crystal & system & theory & remark & net growth per cycle (GPC) of Cu at 300 °C [atoms/nm²] \\
\hline
thermal ALD of Cu on Cu(111) from Cu(hfac)2, then HI, then H2 & doses: 10 Pa for 2 s then 100 Pa for 10 s then 100 Pa for 10 s, with 5 s purges, hfac: hexafluoroacetylacetonate & a mean-field microkinetic model on rev-vdW-DF2 (worse than guessing on published processes) & this model missed its lab check; the precursor already loosens a ligand as it lands; the model has no sink for the precursor's carbon, so any that stays limits growth; by-products leave only because the model's crowding weakens their binding; self-limited growth, with solid C favoured & 1.6 \\